HSE06 gives Nb4B2SnTe (P-6m2) (uniaxially strained by -1.2% along [11-20]) a theoretical band gap of 0.00 eV.
HISS predicts that ordered In0.5Al0.25Ga0.25Se (I-42m) has a theoretical band gap of 0.00 eV.
HISS gives ordered Ga0.5Al0.5As0.5P0.25Sb0.25 (P2) an electron effective mass of 0.19 m_e.
PBEsol predicts that PbAgBr3 (Pm) has a volume of 35.7 Å³/atom.
PET-MAD-S 1.6 (machine-learned potential) predicts that aluminum niobate (F-43m) has a longitudinal speed of sound in a polycrystal of 7.520 km/s, a transverse speed of sound in a polycrystal of 2.999 km/s and an elastic Debye temperature of 353.2 K.
PBEsol predicts that LuY2K3Te6 (C2/m) has a hole mass (harmonic mean over directions) of 0.305 m_e, a shear modulus (Hill average) of 18.70 GPa, a Young's modulus (Hill average) of 46.56 GPa, a highest zone-centre vibration of the computed cell of 174.3 cm⁻¹, an energy of mixing from KLuTe2 and KYTe2 in the R-3m structure of 0.507 meV/atom and a Poisson's ratio (Hill average) of 0.245.
PBEsol+DMFT gives Ta4WMoPt2 (Amm2) a largest lasting moment of a d shell in the paramagnet of 0.000 μB, a largest instantaneous moment of a d shell of 1.675 μB and a mass enhancement of the quasiparticles of 1.009.
HSE06 predicts that Sr2Pd2Ag (C2/m) has a theoretical band gap of 0.00 eV.
HSE06 predicts that Bi2AuGa (R3m) has a lowest optical phonon at the zone centre (negative if imaginary) of 26.05 cm⁻¹.
r2SCAN predicts that InAu2CaS4 (I-42m) has a volume of 21.8 Å³/atom.
HSE06 predicts that AgSrAsO4 (Cmcm) (at the lattice parameters of CaAgAsO4) has a theoretical band gap of 3.10 eV.
LDA gives ilmenite-type nickel titanate (under uniaxial strain of +4.5% in the [1-100] direction, other dimensions fixed) (remark: not the ground state) a theoretical band gap of 0.53 eV.
LDA gives Tl3PS3 (R3m) a volume of 23.5 Å³/atom.
HSE06 predicts that GaZn2SrGe (Imm2) has a theoretical band gap of 0.00 eV.
LDA gives TiAl (Pnma) a volume of 15.4 Å³/atom.
HSE06 predicts that ordered K1.5Rb0.5AgBi (Pm) has a formation energy of -0.39 eV/atom.